DFT results

| crystal | system | theory | remark | Bader charge of Ge (ground state) [e] | Bader charge of Ge (with the core hole, counting its charge) [e] | range of the initial-state Ge 3d5/2 shifts over the like atoms (highest less lowest) [eV] |
|---|---|---|---|---|---|---|
| bare Ge(100), with buckled dimers (p(2×2)) | surface Ge atom (bonded to 3 Ge, and to Hf of the adsorbate; 0.2 Å below the adsorbate-free surface's top heavy atom; one of 2 alike) beside the adsorbed product of the step Hf(NEtMe)4 → Hf(NEtMe)3* + NEtMe*, coverage 0.78 per nm² | r²SCAN on r²SCAN+rVV10 geometries | the product may have lower forms | -0.29 | -0.54 | 0.12 |